Calculations on a surface Hf atom (bonded to 5 O, and to F of the adsorbate; 1.2 Å below the adsorbate-free surface's top heavy atom) beside reacted ClF3 (split into ClF (on O) and 2 × F (on Hf)) on clean m-HfO2(-111) (θ = 0.76 nm⁻²) with r2SCAN on r2SCAN+rVV10 geometries (remark: other products may be lower) yield an initial-state Bader charge of Hf (no core hole) of 2.62 e and a q_Bader(Hf) with the core hole (hole charge included) of 2.77 e.